Task: estimate the r2SCAN+rVV10 result for Zr2NbTe2 in I4/mmm.
Answer: volume 24.5 Å³/atom

Q: What does r2SCAN give for Sc3Zr7W2N12 in C2/m, #12?
A: The volume is 11.5 Å³/atom.

Q: What does r2SCAN give for CaGe38TcTe8Se32 in P1, #1?
A: The shear modulus is 13 GPa and the Young's modulus is 29 GPa.

Q: What does r2SCAN give for Mg4W13Ru12 in I-43m, #217 (NSP calculation)?
A: The volume is 15.4 Å³/atom.